## attack of HF on Sn(OH)3-OSn(OH)2CH3 (a cluster representing a tin-oxo resist) that breaks the Sn–O bond in water, pathway with the entering group first bound to the metal, at 1 M etchant with 3 more explicit waters
B3LYP-D4/C-PCM results
remark: this method missed its lab check; the metal has fewer neighbors than in many solids, so may react far more easily than its film; the metal may hold too few waters; ωB97M-V's barriers on metals are below measured ones; forms with a further bridge, which can be much lower, were left out
increase in Gibbs energy at 25 °C across the pair of points setting the barrier in ωB97M-V: 36.1 kJ mol⁻¹

## Ta–O bond cleavage in TaO(OH)2-OTaO(OH)2 (a cluster model of Ta2O5) by HF2⁻ in aqueous solution, pathway with the entering group first bound to the metal, at 1 M etchant with 3 more explicit waters
B3LYP-D4/C-PCM results
remark: this method missed its lab check; the metal has fewer neighbors than in many solids, so may react far more easily than its film; the metal may hold too few waters; ωB97M-V's barriers on metals are below measured ones; forms with a further bridge, which can be much lower, were left out
increase in Gibbs energy at 25 °C across the pair of points setting the barrier in ωB97M-V: 63.0 kJ mol⁻¹

## oxidation of the Si-H bond in the SiGe cluster model Si(GeH3)(SiH3)2-H by aqueous peracetic acid, 3 additional explicit water molecules, 1 M etchant, single-step oxidation
B3LYP-D4/C-PCM results
remark: this method missed its lab check
increase in Gibbs energy at 25 °C across the pair of points setting the barrier in ωB97M-V: 129.7 kJ mol⁻¹

## scission of the Sn-O linkage in Sn(OH)3-OSn(OH)2CH3, a cluster model for a tin-oxo photoresist, by the HF2⁻ anion in water, pathway with the entering group first bound to the metal, at 1 M etchant with 3 more explicit waters
B3LYP-D4/C-PCM results
remark: this method missed its lab check; the metal has fewer neighbors than in many solids, so may react far more easily than its film; the metal may hold too few waters; ωB97M-V's barriers on metals are below measured ones; forms with a further bridge, which can be much lower, were left out
increase in Gibbs energy at 25 °C across the pair of points setting the barrier in ωB97M-V: 47.9 kJ mol⁻¹